First-principles data

PdPbF$_{6}$(11$\bar{2}$0) surface in R$\bar{3}$m, d$_{slab}$ = 3.7 Å by HSE06 => avg. NN distance r$_{NN}$ 1.987 Å, slab thickness d between the centres of the outermost atoms 2.580 Å, minimum atomic pair distance r$_{min}$ 1.907 Å
diiron silicide in P4/mmm by vdW-DF2 (remark: doubtful: it includes the strain energy of another functional's geometry) => ΔE$_{f}$ 0.09 eV atom⁻¹ [lab value: Fe2Si (phase not stated): formation enthalpy = -77.9 kJ/mol]
Ti2NbRh3 in P4/mmm, neutral Rh vacancy (14-fold site), 24-atom cell by r²SCAN => average nearest-neighbor outward relaxation at the defect site -0.043 Å, maximum host-atom displacement 0.120 Å
ilmenite-type ZnSiO3 in R-3, Sb substituting for Si, 1 in 8 by PBEsol => total spin magnetic moment of the cell 0.926 μ_B, highest spin moment of any atom 0.169 μ_B
InSnSb$_{2}$ in R$\bar{3}$m by WC => DOS within ~0.4 eV of E$_{F}$ 0.515 states/eV per atom
Sc$_{5}$As$_{4}$Se(010) surface in Immm, d$_{slab}$ = 5.4 Å by MACE-MPA-0 (machine-learned potential) => surface energy γ 0.67 J/m^2
FeCo$_{7}$ in Fm$\bar{3}$m, Mo$_\text{Fe}$, 1 out of 4 by r²SCAN => energy of substitution 1.22 eV
Hf$_{3}$Rh$_{2}$CuGaAl$_{2}$ in Cm, V$_\text{Hf}^{0}$ (site 2 of 2), periodic cell with 27 atoms by r²SCAN => average nearest-neighbor outward relaxation at the defect site -0.063 Å, maximum host-atom displacement 0.486 Å